Q: What does transition-state theory on HSE06-D3(BJ)//r2SCAN+rVV10 give for the etch step I2(g) → I (on the site's neighbour I) + I (on the site's neighbour Si), with the surface's Si-Si (the named bond) parted (the first reaction of I2 near the Si-Si chain bond of (*Si)(*SiH)SiI2; once the site has reacted with 1 HI) on (110)-oriented silicon in which every top surface atom carries one H atom (1.25 nm² cell) (remark: r2SCAN+rVV10 missed its lab check on barriers; a barrierless path may exist; a lower path may exist; another bond may react more easily)?
A: The log₁₀[r(1 Torr, 250 °C)/s⁻¹] for reaction from the gas phase (r per free site) is -2.7, the log₁₀[r(1 Torr, 600 °C)/s⁻¹] for reaction from the gas phase (r per free site) is -0.5, the base-10 logarithm of the first-order rate constant in s⁻¹ for reaction of the adsorbed reactant at 25 °C is -7.4, the base-10 logarithm of the first-order rate constant in s⁻¹ for reaction of the adsorbed reactant at 250 °C is 1.3 and the base-10 logarithm of the first-order rate constant in s⁻¹ for reaction of the adsorbed reactant at 600 °C is 6.0.

Q: What does transition-state theory on HSE06-D3(BJ)//r2SCAN+rVV10 with a ωB97M-V cluster correction give for the reaction O-Ge(OEt)3* + H2O → O-Ge(OH)(OEt)2* + EtOH (co-reactant's ligand exchange; following O-H* + Ge(OEt)4 → O-Ge(OEt)3* + EtOH; the grafted Ge is bonded to one O of the surface) on α-cristobalite SiO₂(101) at a hydroxyl coverage of 4.9 nm⁻² (one OH per silanol Si) (1.63 nm² cell) (remark: r2SCAN+rVV10 missed its lab check on barriers; a higher saddle may lie on the way; the products lie above the transition state)?
A: The log10 of the pseudo-first-order rate constant (s⁻¹) for reaction of a free site with the gas at 1 Torr and 100 °C is -3.1, the log10 of the pseudo-first-order rate constant (s⁻¹) for reaction of a free site with the gas at 1 Torr and 200 °C is -2.3, the log10 of the pseudo-first-order rate constant (s⁻¹) for reaction of a free site with the gas at 1 Torr and 300 °C is -1.8, the log10 of the pseudo-first-order rate constant (s⁻¹) for reaction of a free site with the gas at 1 Torr and 400 °C is -1.5, the log10 of the first-order rate constant in s⁻¹ for barrier crossing from the adsorbed state at 100 °C is -0.9 and the log10 of the first-order rate constant in s⁻¹ for barrier crossing from the adsorbed state at 200 °C is 1.7.